{"compound": "film of TiAl(110) on Ba3P4(110)", "method": "r2SCAN+rVV10", "remark": "this method failed a lab check: work of separation", "work of separation [J/m²]": 1.15}
{"compound": "film of YMg(100) on SrO(100), coincidence cell 2", "method": "r2SCAN+rVV10", "remark": "this method failed a lab check: work of separation", "work of separation [J/m²]": 1.58}
{"compound": "film of GaSb(100) on Cu2CdSnTe4(001)", "method": "r2SCAN+rVV10", "work of separation [J/m²]": 1.04, "shortest distance across [Å]": 2.52, "interface dipole [eV]": 0.322}
{"compound": "film of WN(0001) on PtSe2(0001)", "method": "r2SCAN+rVV10", "work of separation [J/m²]": 2.14, "shortest distance across [Å]": 2.47, "contact potential [eV]": 0.371}
{"compound": "film of GaSb(100) on BaO(100)", "method": "r2SCAN+rVV10", "work of separation [J/m²]": 0.739, "shortest distance across [Å]": 1.82, "interface dipole [eV]": 2.22}
{"compound": "film of ThN(100) on BaHfN2(001)", "method": "r2SCAN+rVV10", "remark": "this method failed a lab check: work of separation", "work of separation [J/m²]": 0.762}
{"compound": "film of Cd(0001) on TiC(100)", "method": "r2SCAN+rVV10", "work of separation [J/m²]": 1.33, "shortest distance across [Å]": 2.31, "contact potential [eV]": -0.514}
{"compound": "film of VTc(100) on Ca3SnO(100)", "method": "r2SCAN+rVV10", "remark": "this method failed a lab check: work of separation", "work of separation [J/m²]": 1.36}
{"compound": "film of Fe2B(001) on MgSc2S4(100)", "method": "r2SCAN+rVV10", "remark": "this method failed a lab check: work of separation", "work of separation [J/m²]": 1.65}
{"compound": "film of IrSi(101) on Ni3Si(111)", "method": "r2SCAN+rVV10", "work of separation [J/m²]": 3.85, "shortest distance across [Å]": 2.14, "contact potential [eV]": -0.0862}
{"compound": "film of Sr2TiO4(001) on GaSb(100)", "method": "r2SCAN+rVV10", "work of separation [J/m²]": 0.830, "shortest distance across [Å]": 1.90, "interface dipole [eV]": -2.94}
{"compound": "film of In(101) on TaSb2(10-1), coincidence cell 3", "method": "r2SCAN+rVV10", "work of separation [J/m²]": 1.17, "shortest distance across [Å]": 2.90, "contact potential [eV]": -1.02}
{"compound": "film of GaSb(110) on tetragonal ZrO2(100)", "method": "r2SCAN+rVV10", "work of separation [J/m²]": 0.787, "shortest distance across [Å]": 1.82, "interface dipole [eV]": 1.42}
{"compound": "P63/mmc Ti(10-10) on C2/c GdNbO4(010)", "method": "r2SCAN+rVV10", "remark": "this method failed a lab check: work of separation", "work of separation [J/m²]": 2.51}
{"compound": "film of ThCu2P2(0001) on Bi2Se3(0001)", "method": "r2SCAN+rVV10", "work of separation [J/m²]": 0.679, "shortest distance across [Å]": 2.49, "interface dipole [eV]": 0.131}
{"compound": "Im-3m W(111) on I41/amd Mo2N(100), fit 2", "method": "r2SCAN+rVV10", "work of separation [J/m²]": 4.23, "shortest distance across [Å]": 2.03, "contact potential [eV]": 0.248}